diamond (Fd-3m) with In on 3.12% of the C sites (5.5×10²¹ cm⁻³), periodic array of neutral dopants, at the undoped r2SCAN lattice, no spin-orbit coupling; TASK on r2SCAN geometries (remark: not checked against measurements; its carriers are neither clearly free nor bound; the valence band edge is ill-defined); calculated mean energy of the third-lowest impurity band in the gap (above the valence band edge): 0.80 eV; calculated bottom of the third-lowest impurity band in the gap (above the valence band edge): 0.26 eV; calculated top of the third-lowest impurity band in the gap (above the valence band edge): 1.48 eV; filling of the third-lowest impurity band in the gap: 59 %; share on In of the third-lowest impurity band in the gap: 24 %; share on In's neighbors of the third-lowest impurity band in the gap: 35 %